rutile germanium dioxide, Ge-site Ag, μ_tot(q = 0) = 1 μB, μ_tot(q = -1) = 2 μB by r²SCAN (remark: this method missed its lab check) => transition level ε(0/−1) measured from the VBM 0.88 eV, transition level ε(0/−1) measured down from the CBM 1.63 eV
zinc blende gallium arsenide (F-43m), Ga-site B neighboring H in an interstitial position, charge 0, spin 1/2, about C3v symmetry, nucleus: As with 1 H at 2.02 Å and 3 Ga at 2.42 to 2.43 Å, with the most spin by HSE (remark: the isotropic part lacks core polarization; in a test radical the isotropic part was over 25% off the all-electron value) => A_iso(⁷⁵As) 246 MHz, ⁷⁵As anisotropic HFCC (A∥ − A_iso)/2 207 MHz